Computed values

With HSE06 (partly with r2SCAN force constants) + T-matrix and Boltzmann transport, we obtain for germanium at the gallium position (Ge_Ga) in GaAs (gallium arsenide) (q = +1, defect density 1×10²⁰ cm⁻³, without phonon-carrier scattering) (remark: the same calculation in r2SCAN missed its lab check on dopants that give free carriers; the defect's scattering is probably a little low) a thermal conductivity (lattice part, 200 K) of 68.9 W/(m K), a thermal conductivity (lattice part, 400 K) of 31.5 W/(m K) and a thermal conductivity (lattice part, 600 K) of 19.9 W/(m K).